{"compound": "a-InGaZnO4 (cooling rate 270 K/ps)", "system": "O atom (bonded to 1 In, 1 Ga and 2 Zn at 1.98 to 2.15 Å), pristine, quenched model 6", "method": "HSE06 on r2SCAN geometries", "remark": "such values missed their lab check; a learned potential made the glass", "quadrupole coupling C_Q of ¹⁷O [MHz]": -2.75}